First-principles data

RbPb2Br5 [I4/mcm] was studied in r²SCAN+rVV10, where its density of states effective mass for electrons equals 0.99 m_0, its N$_C$ (300 K) equals 2.5e+19 per cm³, its energy difference between the first and second conduction bands equals 0.28 eV, its hole effective mass equals 2.2 m_0, its m$_{dh}$* equals 6.0 m_0 and its 300 K effective density of valence-band states N$_V$ equals 3.7e+20 per cm³.